First-principles data

When 6H-CdI2 (space group P-3m1) (-3% biaxial strain in the (0001) plane) is calculated with PBE+D3(BJ), the E_strained − E_unstrained is 11.01 meV/atom and the average of the two in-plane principal stresses (tension taken as positive) is -1.723 GPa.
We ran DFT (LDA) on ZrWN2 (space group No. 164) and found that its density of electronic states g(E) within roughly 0.2 eV on either side of the Fermi level is 0.301 states/eV per atom and its average vF is 3.578 10⁵ m/s.
When TiVO4 (space group No. 7) (+1.5% biaxial strain in the (010) plane) is calculated with DFT-PBEsol, the volume is 10 A^3/atom.
When FeNi2TeO6 (space group R3) is calculated with MACE-MPA-0 (machine-learned potential), the G_VRH is 65.42 GPa, the Hill-averaged Young's modulus is 175.3 GPa, the single-crystal elastic constant C11 is 285.0 GPa, the single-crystal elastic constant C12 is 146.8 GPa, the single-crystal elastic constant C13 is 122.0 GPa and the single-crystal elastic constant C33 is 293.4 GPa.
When LiBaNiF6 (space group P-31c) is calculated with PBE+U, the maximum local spin moment is 2.330 μB.
When In2GaAlS6 (space group No. 187) (at 1 GPa) is calculated with DFT-PBEsol, the volume is 20 A^3/atom.
We ran DFT-r2SCAN on PtNi2Si6 (space group No. 164) (on the lattice of CoNi2Si6) and found that its computed bandgap is 0.0 eV.
When In6TeSSe4 (space group No. 8) is calculated with SevenNet-l3i5+D3(BJ) (machine-learned potential), the G_VRH is 12.75 GPa and the Hill-averaged Young's modulus is 32.76 GPa.
When cubic perovskite rubidium cadmium chloride is calculated with DFT-PBE, the computed bandgap is 1.8 eV.
We ran DFT-PBEsol on La2ScAlO6 (space group R-3) (on the lattice of Y2ScAlO6) and found that its mean NN distance is 1.988 Å and its average distance from the La site to its 6 nearest neighbors is 2.525 Å.
We ran SevenNet-l3i5 (machine-learned potential) on Hf2TiMoSi4 (space group No. 6) and found that its volume is 16 A^3/atom.
When zinc-blende AlAs (space group F-43m) (-3% uniaxial strain along [111]) is calculated with DFT-PBE, the min. optical phonon freq. at Γ (imag. as negative) is 349.8 cm^-1 and the mean electronic dielectric constant ε∞ is 9.473. In experiments on unstrained AlAs (sphalerite, F-43m), the electronic permittivity is 8.16 (extrapolated to high frequency).